Computed values

MgO, F interstitial by r²SCAN with HSE06 band edges (remark: a lower state may be missing; such peaks were too low in GaN) → emission peak energy for radiative electron capture in charge state 0 1.54 eV
O-site vacancy in 1:2 In:Ga amorphous oxide (cation atomic ratio), 180-atom sample no. 8, Fermi level at the conduction band minimum, against ½O2 by HSE06 (remark: a learned potential made the glass; not checked against measurements; corrected for the glass's own relaxation; a lower path may be missing) → E<sub>f</sub> + E<sub>m</sub> (lowest formation energy, long-range migration barrier), q = +2 4.11 eV
V in Im-3m, slip on (100) with slip vector [001] by PBEsol on r²SCAN geometries (remark: not checked against measurements) → γ<sub>usf</sub> with in-plane atomic positions held fixed and relaxation along the plane normal 2182 mJ/m²
Ga dangling bond back-bonded to three N atoms near the interface of Si<sub>3</sub>N<sub>4</sub> on the polar faces of GaN, 0.6 Å into the GaN from interface 1, the Ga face, (0001), of GaN against Si3N4, Fermi level at the VBM of GaN, against H2 molecules by r2SCAN (remark: one site in one model; not checked against measurements) → ΔE<sub>f</sub> (q = +1) from the H-terminated site -0.76 eV, ΔE<sub>f</sub> (q = 0) from the H-terminated site 1.20 eV